Calculated properties

[Ziman's formula (on r2SCAN's electron-phonon coupling, with PBEsol's spin-orbit correction)] MgHf3B8 (space group P6/mmm), spin-orbit: if heavy: rise of the phonon-limited resistivity with temperature at 300 K = 0.534 % per K
[Ziman's formula (on r2SCAN's electron-phonon coupling, with PBEsol's spin-orbit correction)] Be4 Pd1 Pt1 (space group No. 216), spin-orbit: if heavy: rise of the phonon-limited resistivity with temperature at 300 K = 0.405 % per K